formula, space group, method, result
Mg2CdPuO6, R3, r2SCAN, site-resolved magnetic moment (Pu) 2.10 Bohr magnetons
Dy2Fe12P7, Pm, r2SCAN, rigidity modulus 75.8 GPa; Young modulus 189 GPa; Poisson's ratio 0.25; calculated density 7.46 g cm⁻³; hydrostatic bulk modulus 125 GPa; A_U 0.30
Hg3SeS2, Cmc21, GW (G0W0 from HSE06), calculated band-gap energy 0.3 eV
Rb2ZnU3S8, R3m, HSE06, calculated E_g^dir 2.28 eV
Ti3SnB, Pm-3m, r2SCAN, average atomic basin volume of titanium from Bader analysis 11.3 Å^3; average atomic basin volume of tin from Bader analysis 30.4 Å^3; average atomic basin volume of boron from Bader analysis 15.6 Å^3
YMg2Ti3S8, R-3m, HSE06, calculated band-gap energy 1.7 eV
Li2AgBr2Cl, Cmc21, r2SCAN+rVV10, magnitude of the Cl quadrupole coupling constant 6.25 MHz; highest nuclear quadrupole resonance frequency of chlorine 3.48 MHz
CsHICl, Pm, r2SCAN+rVV10 shifted to the HSE06 gap, principal index of refraction at λ = 589 nm with vibration direction 32° from c 1.62; refractive index at 589 nm for light polarized along b 1.64; index of refraction at 42° to the a-axis for a wavelength of 589 nm 1.86
Ta14Pt, P42/mnm, r2SCAN, average atomic basin volume of tantalum from Bader analysis 17.8 Å^3; average atomic basin volume of platinum from Bader analysis 22.6 Å^3
Rh2FeAl, Fm-3m, r2SCAN, unscreened plasma frequency 4.49 eV; rms band velocity at the Fermi level 3.08 ×10⁵ m/s; λ × ρ_0 14.5 ×10⁻¹⁶ Ω m²; transport spin polarisation 82 %
CsKAgBr3, P21/m, r2SCAN+rVV10 shifted to the HSE06 gap, long-wavelength refractive index 1.72; electronic part of the relative permittivity (ε_el) 2.95; refractive index n (λ = 589 nm) 1.75; long-wavelength birefringence 0.017; optical birefringence at 589 nm 0.020; reciprocal dispersive power 28
Tl2GeF4, Fmm2, r2SCAN shifted to the HSE06 gap, long-wavelength refractive index 1.79; electronic part of the relative permittivity (ε_el) 3.19; refractive index n (λ = 589 nm) 1.84; long-wavelength birefringence 0.057; optical birefringence at 589 nm 0.072; reciprocal dispersive power 19
Rb3Ag2RhCl9, P-3m1, r2SCAN+rVV10, formation energy per atom -1.4 eV/atom
Ca2SnSe3, P-3m1, r2SCAN+rVV10 shifted to the HSE06 gap, refractive index perpendicular to the c axis at 589 nm 3.09; refractive index at 589 nm for light polarized along c 3.11
Y4CTe3, Cmmm, r2SCAN+rVV10, electric field gradient (EFG) V_zz at carbon nuclei -0.84 ×10²¹ V/m²; (V_xx − V_yy)/V_zz at the C site 0.07
LiSrInF6, P312, r2SCAN shifted to the HSE06 gap, long-wavelength refractive index 1.43; electronic part of the relative permittivity (ε_el) 2.05; refractive index n (λ = 589 nm) 1.44; long-wavelength birefringence 0.005; optical birefringence at 589 nm 0.005; reciprocal dispersive power 92
C10H15N5O6PbS2, P-1, r2SCAN+rVV10, formation energy per atom -0.4 eV/atom
GaRh2Se4, Fd-3m, r2SCAN, Ga 4s projected DOS at the Fermi level (states/eV per Ga atom) 0.11; Ga 4p projected DOS at the Fermi level (states/eV per Ga atom) 0.087; Rh 4d projected DOS at the Fermi level (states/eV per Rh atom) 0.30; Se 4p projected DOS at the Fermi level (states/eV per Se atom) 0.086
Mg2Pd4Al3, C2/m, r2SCAN, energy width ΔE of the hyperbolic window 0.00 eV; ⟨ε_2^inter⟩ (800–2500 nm) 30
Ca3Zn4Al7, C2/m, r2SCAN, wavelength of the reflectance dip 620 nm; minimum reflectance of the dip 61 %
CaIr2ZnSi, P4/nmm, r2SCAN, imaginary part of the dielectric constant due to interband transitions at 0.5 eV 31; imaginary part of the dielectric constant due to interband transitions at 0.75 eV 42; imaginary part of the dielectric constant due to interband transitions at 1 eV 39; imaginary part of the dielectric constant due to interband transitions at 1.25 eV 31; imaginary part of the dielectric constant due to interband transitions at 1.5 eV 26; imaginary part of the dielectric constant due to interband transitions at 2 eV 22
Zr3Ni, Pnma, r2SCAN, reflectivity at 450 nm 54 %; reflectivity at 550 nm 57 %; reflectivity at 633 nm 58 %; reflectivity at 650 nm 58 %
Y2SnAs, R-3m, r2SCAN+rVV10, unscreened plasma frequency 3.80 eV; rms band velocity at the Fermi level 6.86 ×10⁵ m/s; λ × ρ_0 23.7 ×10⁻¹⁶ Ω m²; lowest Drude plasma frequency 1.99 eV; maximum plasma energy ħω_p 4.43 eV; ρ_0λ along the best axis 17.5 ×10⁻¹⁶ Ω m²
HfVSe4, C2/m, r2SCAN+rVV10, calculated band-gap energy 0.0 eV
OsSi4As4, P1, r2SCAN, osmium 5d occupation number per atom 7.3; occupied Os 5d band center relative to the valence band maximum -2.19 eV; silicon 3p occupation number per atom 2.5; arsenic 4s occupation number per atom 1.5; occupied As 4s band center relative to the valence band maximum -11.26 eV; arsenic 4p occupation number per atom 3.5
Y2Pd2Sn, Cmmm, r2SCAN, ρ × λ (worst axis) 25.9 ×10⁻¹⁶ Ω m²
FeRh4ZnGa2, P4/mmm, r2SCAN, electric field gradient (EFG) V_zz at iron nuclei 1.15 ×10²¹ V/m²; (V_xx − V_yy)/V_zz at the Fe site 0.00; electric field gradient (EFG) V_zz at rhodium nuclei 1.46 ×10²¹ V/m²; (V_xx − V_yy)/V_zz at the Rh site 0.26; electric field gradient (EFG) V_zz at zinc nuclei -0.10 ×10²¹ V/m²; (V_xx − V_yy)/V_zz at the Zn site 0.00
SrPdP, P-6m2, r2SCAN, ρ × λ (worst axis) 76.2 ×10⁻¹⁶ Ω m²
YW2MoO8, P2/c, r2SCAN+U, volume per atom 12 A^3/atom
Pd2CuSb, Fm-3m, r2SCAN, L* 71; CIELAB red-green coordinate a* 0.00; CIE b* -3; CIELAB chroma 3
Mn6CoNi, P4/mmm, r2SCAN, saturation magnetisation μ_0M_s 0.80 T; DOS spin polarization at E_F -69 %
RhIr2Ga4, I4/mmm, r2SCAN, electric field gradient (EFG) V_zz at rhodium nuclei 4.82 ×10²¹ V/m²; (V_xx − V_yy)/V_zz at the Rh site 0.00; electric field gradient (EFG) V_zz at gallium nuclei 9.60 ×10²¹ V/m²; (V_xx − V_yy)/V_zz at the Ga site 0.32; magnitude of the Ga quadrupole coupling constant 39.7 MHz; highest nuclear quadrupole resonance frequency of gallium 20.2 MHz